DFT results

We ran HSE06 on CuInSn [R-3m] (remark: doubtful: it includes the strain energy of another functional's geometry) and found that its ΔH<sub>f</sub> is 0.08 eV/atom.
We ran HSE06 on PbHg<sub>2</sub>ZnTe<sub>4</sub> [R3m, #160] (remark: doubtful: it includes the strain energy of another functional's geometry) and found that its ΔH<sub>f</sub> is -0.20 eV/atom.
When CoPtNi<sub>3</sub>Al<sub>3</sub> [P4mm, #99] is calculated with MS-PBEl, the ΔH<sub>f</sub> is -0.54 eV/atom.
We ran HSE06 on K<sub>2</sub>AlGaSe<sub>4</sub> [C2, #5] (C2-ordered, unlike-pair fraction 33%) and found that its ΔH<sub>f</sub> is -1.18 eV/atom.
When Na3GaTe4 [I-42m] is calculated with PBEsol, the ΔH<sub>f</sub> is -0.34 eV/atom.
When TaAg [Pm-3m, #221] is calculated with PBEsol, the ΔH<sub>f</sub> is 0.59 eV/atom.
We ran MS-PBEl on ZrZn<sub>2</sub>Sb [I-4m2, #119] and found that its ΔH<sub>f</sub> is -0.37 eV/atom.
We ran PBEsol on Ag<sub>2</sub>Zn<sub>3</sub>Tl<sub>3</sub> [R32, #155] and found that its ΔH<sub>f</sub> is 0.18 eV/atom.